Calculated properties

Crystal & System & Theory & Remark & Segregation energy from its most stable site in bulk Mo (negative if bound) [eV] \\
\hline
C interstitial at the asymmetric Σ23 (5 -14 3)/(-5 -13 6) grain boundary in bcc Mo (40.5° misorientation) & stability rank 78 (of 82 sites, from the most stable down) by ML interatomic potential, 0.66 solute atoms per nm² of area & RPBE & not checked against measurements & -0.13 \\